Ba3VN3 (barium vanadium nitride) (space group P6_3/m, no. 176) was studied in DFT (r2SCAN), where its atomic volume equals 25 Å³/atom.